DFT results

Crystal & Space group & Case & lab value & Functional & Remark & Result \\
\hline
NiAs-type TiAs & P63/mmc & +0.8% biaxial strain in the (0001) plane & - & PBE & without LO-TO splitting & highest zone-center phonon frequency 263 cm-1 \\
InPb & Pm-3m & - & - & MACE-MPA-0 (machine-learned potential) & without LO-TO splitting & highest zone-center phonon frequency 74 cm-1 \\
InGaZnO4 & R3m & -1% biaxial strain in the (0001) plane & - & PET-MAD-S 1.6 (machine-learned potential) & - & energy relative to the unstrained cell 2.146 meV/atom; mean in-plane stress, positive in tension -2.991 GPa \\
Ba3ZrTi2O9 & Cmm2, #35 & at 7.5 GPa & - & PBEsol & doubtful & hole mass (harmonic mean over directions) 1.122 m_e \\
1T-titanium(IV) selenide & P-3m1, #164 & -1% biaxial strain in the (0001) plane & - & r2SCAN+D3(BJ) & without LO-TO splitting & highest zone-center phonon frequency 314 cm-1 \\
ZnCdSeTe & P3m1 & -1% biaxial strain in the (11-20) plane & - & PBEsol & - & energy relative to the unstrained cell 1.596 meV/atom; mean in-plane stress, positive in tension -0.815 GPa \\
Pt3PdGeSi3 & Pm & - & - & AM05 & - & formation energy -0.67 eV/atom \\
zinc-blende beryllium selenide & F-43m, #216 & +1% uniaxial strain along [110] & unstrained BeSe (zincblende, F-43m): smallest direct gap 5.5 eV (direct gap at zone centre) & PBEsol & - & calculated smallest direct gap 4.182 eV \\
ordered Ge0.25Sn0.75C & Pmm2, #25 & - & - & rev-vdW-DF2 & - & formation energy 0.73 eV/atom \\
FeCoB & Pbcm, #57 & +0.75% uniaxial strain along [001] & - & PBE & - & lattice constant a 5.014 Å; lattice constant b 5.020 Å; lattice constant c 4.236 Å; density 7.823 g/cm³; mean distance to the nearest neighbour 2.137 Å; shortest distance from B to its first shell of neighbours 2.118 Å \\
ordered Cd0.5Zn0.5WO4 & P2, #3 & +3% biaxial strain in the (010) plane & - & HSE06@PBE & - & calculated band gap 4.66 eV \\
Ga2AsBi & P-4m2 & on the lattice of In2AsBi & - & rSCAN & - & density of states within about 0.2 eV of the Fermi level 0.456 states/eV per atom; mean Fermi velocity 8.628 10⁵ m/s \\
NbRuO4 & P2_1/c, #14 & at 4 GPa & - & PBE & - & net magnetic moment 0.14 μB/atom \\
Ga3PAs2 & P3m1 & on the lattice of In3PAs2 & - & PBEsol & - & mean distance to the nearest neighbour 2.580 Å; mean distance from the Ga site to its 4 nearest neighbours 2.608 Å \\
WMoS3Se & P3m1 & +1% biaxial strain in the (0001) plane & - & MACE-MPA-0+D3(BJ) (machine-learned potential) & - & volume 18.7 Å³/atom \\
CdZn2Te3 & P3m1 & - & - & HSE06+D3(BJ) & - & calculated smallest direct gap 1.611 eV \\
Mg3SbBi & P3m1, #156 & +1.6% biaxial strain in the (0001) plane & - & MACE-MPA-0 (machine-learned potential) & - & energy relative to the unstrained cell 3.040 meV/atom; mean in-plane stress, positive in tension 1.064 GPa \\
Cd6S3Se2Te & P31m, #157 & -3% uniaxial strain along [1-100] & - & Stillinger-Weber (force field) & - & volume 26.7 Å³/atom \\
Ba3CdF8 & Pm, #6 & +2.4% uniaxial strain along [100] & - & PBEsol & - & volume 16.7 Å³/atom \\
In2NAs & P3m1 & - & - & PBE & - & volume 22.3 Å³/atom \\
In2GaAlO6 & P-6m2 & +3% uniaxial strain along [11-20] & - & LDA & - & volume 11.0 Å³/atom \\
AuGaS2 & P3m1 & - & - & PBE+D3(BJ) & - & formation energy -0.13 eV/atom \\
AgCuAu2Sn2 & Immm, #71 & +1.5% uniaxial strain along [001] & - & PBE+D3(BJ) & - & density of states within about 0.2 eV of the Fermi level 0.340 states/eV per atom \\
LuInGa2O6 & R3, #146 & - & - & MACE-MPA-0 (machine-learned potential) & - & elastic constant C44 67.88 GPa; Poisson's ratio (Hill average) 0.324; longitudinal speed of sound in a polycrystal 5.933 km/s; transverse speed of sound in a polycrystal 3.028 km/s; elastic Debye temperature 445.5 K \\